Simulation summary

GaNbF8 [Cmmm] by PET-MAD-S 1.6+D3(BJ) (machine-learned potential) (remark: without LO-TO splitting) -> highest-frequency Γ mode without LO–TO splitting 747 1/cm
mercury(II) molybdate [P2/c, No. 13] by PET-OMat-S (machine-learned potential) (remark: without LO-TO splitting) -> highest-frequency Γ mode without LO–TO splitting 778 1/cm
TiPdSi [P6₃mc, No. 186] by DFT (PBEsol) (remark: without LO-TO splitting) -> highest-frequency Γ mode without LO–TO splitting 345 1/cm
CsBiTe₂ [R3m, No. 160] by DFT (PBEsol) (remark: without LO-TO splitting) -> highest-frequency Γ mode without LO–TO splitting 126 1/cm
Ca₆In₂O [Fm3̄m, No. 225] by hybrid DFT (HSE06) (remark: without LO-TO splitting) -> highest-frequency Γ mode without LO–TO splitting 285 1/cm
ordered CdSnS₁.₅Te₀.₅ [Cm, No. 8] by SevenNet-0 (machine-learned potential) (remark: without LO-TO splitting) -> highest-frequency Γ mode without LO–TO splitting 237 1/cm
SrMgPd2Hg [I-4m2] by PET-MAD-S 1.6 (machine-learned potential) (remark: without LO-TO splitting) -> highest-frequency Γ mode without LO–TO splitting 225 1/cm
aluminum orthovanadate [Cmcm, No. 63] by SevenNet-l3i5 (machine-learned potential) (remark: without LO-TO splitting) -> highest-frequency Γ mode without LO–TO splitting 924 1/cm